First-principles data

## extra Ir atom in methyl-doped organosilicate glass (SiCOH) at one CH3 to three Si, Fermi energy at midgap
r2SCAN+rVV10 on r2SCAN geometries results
remark: not checked against measurements; the glass is a bond-switching model
most stable charge state: 0.00 e

## amorphous In-Ga mixed oxide with a molar In-to-Ga ratio of 3:1, O atom (bonded to 3 In and 1 Ga; 3.84 Å from the defect) at interstitial H (charge -1; as H on metal; nearest metals In at 1.8 Å, Ga at 2.1 Å, In at 2.7 Å, In at 2.9 Å and In at 3.3 Å)
r2SCAN results
remark: not checked against measurements; a learned potential made the glass; usually not the lowest form at this charge; without the cell's charged background, about 0.2 eV higher per unit of positive charge; with the core hole its sign may differ
initial-state O 1s binding-energy shift (relative to its element's mean in the defect-free film): 0.16 eV
initial-state O 1s binding-energy shift (relative to the same atom without the defect): 0.08 eV

## baddeleyite-type HfO₂, S_O–W_Hf, charge -1, spin 3/2, on the O site with 3 Hf at a mean 2.08 Å, about C1 symmetry, nucleus: W with 5 O at 2.02 to 2.20 Å and 1 S at 2.29 Å, part of the defect and with the most spin
r2SCAN on HSE06 geometries results
net spin on the atom (in its Voronoi cell): 2.134 electrons

## RuF₅* → RuF₄* + F* on Al/Ru-terminated RuAl(110)
rev-vdW-DF2 results
remark: this method puts whole depositions too far uphill
reaction energy (each species adsorbed separately): -1.02 eV

## gaseous Cr(CO)4(N2), name: tetracarbonyl(dinitrogen)chromium
ωB97M-V//ωB97X-D3(BJ) results
Cr 3d share of the orbital emptied by vertical ionization: 73 %
O 2p share of the orbital emptied by vertical ionization: 13 %
C 2p share of the orbital emptied by vertical ionization: 8 %
root-mean-square radius of the orbital emptied by vertical ionization: 1.6 Å

## amorphous In-Zn mixed oxide with a molar In-to-Zn ratio of 5:1, hydroxyl's O at interstitial H (charge +1)
r2SCAN with half a core hole results
remark: such values missed their lab check; a learned potential made the glass; some sites include a lasting rearrangement of the glass
shift of the onset of the O K-edge absorption (relative to the same atom without the defect, mean over 28 sites): 2.14 eV
shift of the onset of the O K-edge absorption (relative to the same atom without the defect, lowest of 28 sites): 1.60 eV
shift of the onset of the O K-edge absorption (relative to the same atom without the defect, highest of 28 sites): 2.67 eV
scatter (1σ) of the shift of the onset of the O K-edge absorption (over 28 sites): 0.27 eV
shift of the onset of the O K-edge absorption (relative to the same atom without the defect, mean over the 6 sites where it's bonded to 2 In and 1 Zn): 2.14 eV
shift of the onset of the O K-edge absorption (relative to the same atom without the defect, mean over the 17 sites where it's bonded to 3 In): 2.09 eV

## cubic IrAl (Pm3̄m, No. 221), palladium diffusing by the vacancy mechanism, occupying the Ir lattice site, associated with a missing Ir atom
r2SCAN results
remark: this method missed its lab check; the ideal crystal is unstable in this method; an upper bound
activation energy of diffusion at a fixed vacancy concentration: 4.94 eV

## amorphous 1:4:1 indium-gallium-zinc oxide, Ga atom (bonded to 6 O; 3.83 Å from the defect) at an O vacancy holding one H (charge -1; as H on metal; the missing O was bonded to 2 Ga; nearest metals Ga at 1.9 Å, Ga at 2.3 Å, Zn at 2.6 Å, Ga at 2.9 Å and Zn at 3.0 Å)
HSE06 on r2SCAN geometries results
remark: such values missed their lab check; a learned potential made the glass; metals trap two of the electrons, and in HSE06 such forms are almost never as stable as charge +1; the sign means little, as η is near 1
quadrupole coupling C_Q of ⁷¹Ga: -14.9 MHz

## the reaction RhCl* → Rh* + Cl* on Rh(100)
rev-vdW-DF2 results
Rh-Cl distance in the transition state (breaking bond): 2.54 Å
magnitude of the transition state's imaginary frequency (rigid slab): 52 cm-1
net Bader charge on the adsorbate in the transition state: -0.31 e
zero-point correction to the forward barrier: -0.01 eV

## β-Si₃N₄(0001) (NH₂: 6.0 nm⁻², NH: 6.0 nm⁻²), band of the antisymmetric Si-N stretch of NH bonded to two Si (2 modes per cell) at the reacting site before the step N-H* + MoF6 → N-MoF5* + HF, in-plane cell area of 1.5 nm²
PBEsol results
remark: such values missed their lab check in r2SCAN+rVV10; other bonds also changed, which the equation doesn't show; less sure, as it couples to atoms that were held
harmonic wavenumber (intensity-weighted mean): 928 cm-1

## (1̄11) HfF₄ surface, reaction Hf* + 4 F* + 3 H2(g) → Hf vacancy + HfH3F(g) + 3 HF(g) at a top Hf atom (originally bonded to 6 F), surface area of 1.78 nm² per cell
RPBE//r2SCAN+rVV10 results
remark: r2SCAN+rVV10 missed its lab check on which materials etch
overall reaction energy per atom removed: 7.64 eV

## HfZrO₄ (Pc, No. 7), La_Hf–Y_Zr, polar orthorhombic phase, Hf and Zr in alternate (001) planes, charge 0, atom: Hf with 8 O at 1.99 to 2.64 Å, 3.4 Å from the defect
r2SCAN results
Bader charge of Hf (ground state): 2.62 e
change in the Bader charge of Hf (from the perfect crystal): -0.04 e